DFT results

1. NaLi3PtO4 [P1], ordered Cm structure with 38% unlike-atom pairs: DFT-r2SCAN volumetric mass density 4.920 g/cm^3, mean nearest-neighbor separation 1.950 Å
2. TiVFeCo [F-43m], +0.8% biaxial strain in the (001) plane: DFT-r2SCAN (remark: doubtful) volumetric mass density 6.945 g/cm^3, mean nearest-neighbor separation 2.550 Å, shortest V nearest-neighbour distance 2.550 Å, distance from V to its farthest first-shell neighbor 2.550 Å, (001) out-of-plane strain -0.499 %
3. NbCo6Ti5 [Cmmm]: DFT-PBEsol volumetric mass density 7.335 g/cm^3, mean nearest-neighbor separation 2.535 Å, cell parameter a 4.169 Å, b lattice parameter 12.54 Å, c-axis lattice parameter 5.942 Å, mean distance between the Ti site and its first-shell neighbors 2.647 Å
4. Ti3AlN [Pm-3m], +2.4% [001] uniaxial strain: DFT-r2SCAN volumetric mass density 4.386 g/cm^3, mean nearest-neighbor separation 2.219 Å, shortest N nearest-neighbour distance 2.036 Å, distance from N to its farthest first-shell neighbor 2.108 Å, mean transverse normal strain -1.087 %
5. Ca2FeNi3P4 [P-4m2]: DFT-PBEsol (remark: not the ground state) volumetric mass density 5.182 g/cm^3, mean nearest-neighbor separation 2.407 Å, cell parameter a 3.891 Å, c-axis lattice parameter 9.230 Å, average distance from the Fe site to its 4 nearest neighbors 2.283 Å
6. Ni2PdAuSn2 [P4/nmm]: DFT-r2SCAN volumetric mass density 10.95 g/cm^3, mean nearest-neighbor separation 2.659 Å, cell parameter a 3.972 Å, c-axis lattice parameter 12.65 Å, average distance from the Ni site to its 12 nearest neighbors 2.724 Å
7. C6F4S4 [P2_1/c]: r²SCAN+D3(BJ) volumetric mass density 2.128 g/cm^3, mean nearest-neighbor separation 1.451 Å, cell parameter a 8.138 Å, b lattice parameter 3.840 Å, c-axis lattice parameter 14.01 Å, angle between the a and c axes of the conventional cell 99.93 degrees
8. IrPtAg2Al4 [P4mm]: DFT-PBEsol volumetric mass density 9.866 g/cm^3, mean nearest-neighbor separation 2.679 Å, cell parameter a 2.903 Å, c-axis lattice parameter 14.20 Å, average distance from the Ir site to its 8 nearest neighbors 2.591 Å